Calculated properties

r²SCAN ΔSCF on r²SCAN+rVV10 geometries gives a C atom (bonded to O and Cr; one of 5 alike) of intact adsorbed Cr(CO)6 on hydroxyl-covered monoclinic HfO2(-111) with OH densities of 2.3 nm⁻² (terminal) and 2.3 nm⁻² (bridging) (adsorbate coverage of 0.76 per nm²) (remark: its lab check passed, but had no case like this; a bond of the surface opens; less sure, as electrons probably drifted into a level that the hole pulls down) an E_B(C 1s) (adsorbate-free surface E_vac = 0, calibrated to one experimental line) of 291.89 eV.